Simulation summary

At the r²SCAN level, interstitial argon in Al3Ti [I4/mmm, #139] (most stable site, Ar takes a site of Al and pushes that atom out, Ar next to 4 Ti and 8 Al, host Al displaced off the lattice sites) shows a Bader charge of Ar of -0.32 e and a Bader volume of Ar of 16.8 Å³. At the r²SCAN level, interstitial Ar in Ti5Si3 [P63/mcm] (most stable site, Ar next to 6 Ti) shows a Bader charge of Ar of -0.43 e and a Bader volume of Ar of 15.3 Å³. At the r2SCAN+rVV10 level, one Ar atom in a-As2Se3 (at one cell's bottleneck, in a ring of 6 As and 5 Se atoms, centred 2.1 Å from the nearest atom of the undisturbed glass, closest contact Ar to As 3.09 Å, at the transition state) (remark: a learned potential made the glass; the top is approximate, as no saddle converged) shows a Bader charge of Ar of -0.05 e, a largest displacement of an atom of the glass of 1.03 Å and a strain energy of the glass of 0.65 eV. At the r2SCAN+rVV10 level, one Ar atom in amorphous Sc2O3 (at one cell's lowest site, centred 2.34 Å from the nearest atom of the undisturbed glass, closest contact Ar to Sc 2.56 Å, at rest) (remark: a learned potential made the glass) shows a Bader charge of Ar of -0.05 e, a largest displacement of an atom of the glass of 0.40 Å and a strain energy of the glass of 0.48 eV.